[r2SCAN+rVV10] α-cristobalite SiO2(101) (4.9 single silanols per nm²) with adsorbed SO2, coverage 0.61 × 10¹⁴ cm⁻², molecular state: deformation energy of the surface = 0.12 eV, adsorbate deformation energy = 0.01 eV, ΔE_int of the deformed adsorbate and slab = -0.67 eV, ΔEc,nl on adsorption (nonlocal dispersion term) = -0.13 eV, ΔZPE_ads = 0.04 eV, highest adsorbate harmonic frequency = 1329 cm⁻¹
[r2SCAN+rVV10] MeOH adsorbed on Ge(100)-(2×1), with one OH and one H on each dimer, and every OH on the same side of the row, coverage 0.78 × 10¹⁴ cm⁻², molecular state: deformation energy of the surface = 0.06 eV, adsorbate deformation energy = 0.01 eV, ΔE_int of the deformed adsorbate and slab = -0.85 eV, ΔEc,nl on adsorption (nonlocal dispersion term) = -0.16 eV, ΔZPE_ads = 0.06 eV, highest adsorbate harmonic frequency = 3480 cm⁻¹
[r2SCAN+rVV10] BMe3 adsorbed on bare Si(100), with buckled dimers (p(2×2)), coverage 0.85 per nm², intact (remark: at best metastable, as a reacted form is lower in r2SCAN+rVV10): deformation energy of the surface = 0.04 eV, adsorbate deformation energy = 0.55 eV, ΔE_int of the deformed adsorbate and slab = -1.20 eV, ΔEc,nl on adsorption (nonlocal dispersion term) = -0.29 eV
[r2SCAN+rVV10] BF3 adsorbed on hydroxylated monoclinic HfO2(-111), with 2.3 terminal OH, 2.3 bridging OH and 2.3 H2O per nm², coverage 0.76 × 10¹⁴ cm⁻², molecular state (remark: a bond of the surface opens): deformation energy of the surface = 1.68 eV, adsorbate deformation energy = 2.69 eV, ΔE_int of the deformed adsorbate and slab = -6.37 eV, ΔEc,nl on adsorption (nonlocal dispersion term) = -0.24 eV, ΔZPE_ads = 0.03 eV, highest adsorbate harmonic frequency = 1186 cm⁻¹